Computed values

Compound; Case; Functional; Remark; Result
unimolecular decomposition of the free IrOBr2 cation to O + IrBr2⁺; -; ωB97M-V//ωB97X-D3(BJ); "not checked against measurements; a ground state's spin is unsure"; E_diss at 0 K 4.30 eV
the fcc Ir(111) / 4 atomic planes of bcc Ta(110) / fcc Ir(111) junction; listed from the bottom up, matched at 6:5:6 surface cells, strained by up to 0.9%, each crystal's close-packed rows turned from the last one's by 19° then 19°, the two leads twinned; r2SCAN + Landauer transport; "this method missed its lab check on sharp joins of pure metals; an idealized interface"; "area-specific resistance 1.51 fΩ m²; average reflection probability R 74.1 %; area-normalised Landauer conductance, G/A 0.4912 ×10¹⁵ S/m²"